Calculated properties

Crystal & System & Functional & Remark & Result \\
\hline
SiH4 adsorbed on β-Si3N4(0001) with 6.0 OH and 6.0 NH per nm² & coverage 0.67 per nm², intact & r2SCAN+rVV10 & the surface is metastable, as it has a lower form & d_min(H_ads···H_surf), nonbonded 2.15 angstrom; largest Δr(Si–H) upon adsorption 0.002 angstrom \\
propane adsorbed on hydroxylated α-Al2O3(0001), with 15.3 bridging OH per nm² & coverage 0.73 per nm², intact & r2SCAN+rVV10 & - & d_min(H_ads···H_surf), nonbonded 2.05 angstrom \\